Simulation summary

crystal; symmetry; system; functional; remark; result; experiment
TiNb2N3; Cmcm; -; r²SCAN; -; formation energy -1.47 eV per atom; -
HfZrTiN3; P3m1; niobium at the titanium position, site fraction 1/4; r²SCAN; -; density of states within about 0.4 eV of the Fermi level 0.332 states/eV per atom; -
TiSnSe4; P21/m; -; LDA; doubtful: the average over energy may be far from the value at the Fermi level itself, and can even change the other way; density of states within about 0.4 eV of the Fermi level 0.309 states/eV per atom; -
2H-AlP; -; (11-20) facet, film thickness 5.8 Å; GGA-PBEsol; -; ionization potential 5.78 eV; -
TiNbCo3Al3; R-3m; nickel at the cobalt position, site fraction 1/12; GGA-PBEsol; -; substitution energy -0.17 eV; -
TiCo6Si5Ge; P-6m2; -; GGA-PBEsol; -; volume 11.6 Å³ per atom; -
quartz (SiO2); P3121; (0001) facet, film thickness 9.1 Å; GGA-PBE; -; calculated band gap 4.23 eV; bulk SiO2 (quartz, P3121): band gap = 9.0 eV (approximate)
ZnSnSb2; I-42d; (110) facet, film thickness 4.5 Å; HSE; -; calculated band gap 1.05 eV; bulk ZnSnSb2 (chalcopyrite, I-42d): band gap = 0.4 eV